Task: estimate the HSE result for In₂GaNSb₂ (space group P3m1) (+3% biaxial strain in the (11-20) plane).
Answer: calculated bandgap 0.00 eV

Task: estimate the DD-r²SCANH result for CsNaI₂ (space group P4/nmm).
Answer: calculated lowest direct band-gap energy E_dir 6.181 eV

Q: What does rVV10 give for Sn3PtS6Se2 (space group P3m1)?
A: The formation energy is -0.43 eV/atom.

Task: estimate the PET-OMat-S (machine-learned potential) result for HfTiMnRu (space group P4mm).
Answer: cell volume per atom 15.2 Å³/atom

Q: What does r²SCAN give for TlMgScCl₆ (space group P312)?
A: The calculated lowest direct band-gap energy E_dir is 3.890 eV.

Q: What does HSE give for HfNbN (space group Pmn2₁)?
A: The formation energy is -1.19 eV/atom.

Task: estimate the PET-OMat-S (machine-learned potential) result for Ba₂YS₃ (space group P3̄m1) (remark: without LO-TO splitting).
Answer: maximum zone-center phonon frequency (no LO-TO splitting) 244 1/cm

Task: estimate the HSE result for Ba₂CdSeO₆ (space group Fm3̄m) (remark: doubtful).
Answer: hole eff. mass (directional harmonic avg.) 1.529 m_0

Q: What does SevenNet-l3i5 (machine-learned potential) give for Ba₂ZnO₃ (space group Immm)?
A: The formation energy is -2.12 eV/atom.

Task: estimate the SOGGA result for SrCu₂SiS₄ (space group I4̄2m) (+1.2% biaxial strain in the (001) plane) (remark: doubtful).
Answer: direction-averaged optical dielectric constant 7.322 and polarization-averaged long-wavelength refractive index 2.706

Q: What does mBEEF give for Ca₄PSbO (space group I4mm)?
A: The formation energy is -1.79 eV/atom.

Task: estimate the WC result for RbMgAuS₂ (space group Cmme).
Answer: calculated lowest direct band-gap energy E_dir 2.059 eV

Task: estimate the r²SCAN result for Rh₅Al (space group P4/mmm).
Answer: ρ(300 K) 14.0 μΩ cm

Task: estimate the r²SCAN+D3(BJ) result for Sc₂AsPO₆ (space group R3m).
Answer: static εr 9.0

Task: estimate the HSE result for LaCuZn₂Al (space group Imm2) (remark: doubtful: it includes the strain energy of another functional's geometry).
Answer: formation energy -0.36 eV/atom

Q: What does r²SCAN give for Ag₃AuSe₂ (space group R32) (-1% uniaxial strain along [11-20])?
A: The lowest ω_opt(Γ) (< 0 if imaginary) is 51.83 1/cm.

Task: estimate the N12 result for W₂Pt (space group I4/mcm) (remark: without LO-TO splitting).
Answer: maximum zone-center phonon frequency (no LO-TO splitting) 277 1/cm

Q: What does GGA-PBEsol give for Cd3Zn2S4Se (space group R3m) (-1.5% uniaxial strain along [11-20], other dimensions held)?
A: The strain energy is 1.531 meV/atom and the uniaxial stress (tension positive) is -1.429 GPa.

Task: estimate the r²SCAN+D4 result for Ba2SeH2 (space group P-3m1) (remark: without LO-TO splitting).
Answer: maximum zone-center phonon frequency (no LO-TO splitting) 761 1/cm

Q: What does GW (G0W0 from r²SCAN) give for Na4AgI5 (space group Immm)?
A: The calculated bandgap is 4.16 eV.

Q: What does M11-L give for LiSr₂CuO₄ (space group P4/mmm)?
A: The calculated bandgap is 0.82 eV.

Q: What does GGA-PBEsol give for In₃Al₂GaP₆ (space group C2/m)?
A: The ρ is 4.970 g/cm³, the nearest-neighbor distance averaged over all atoms is 2.577 Å, the a is 6.493 Å, the lattice parameter b is 11.18 Å, the lattice parameter c is 6.388 Å and the lattice angle β of the conventional cell is 109.6 degrees.

Task: estimate the AM05 result for IrPdCuGa (space group F-43m).
Answer: electronic density of states near the Fermi level (within about 0.2 eV) 0.366 states/eV per atom and mean Fermi speed 5.458 10⁵ m/s

Task: estimate the r²SCAN result for InGa₄As₅ (space group I4̄m2) (on the lattice of InGa4P5).
Answer: lowest ω_opt(Γ) (< 0 if imaginary) 40.90 1/cm, direction-averaged optical dielectric constant 10.53 and polarization-averaged long-wavelength refractive index 3.245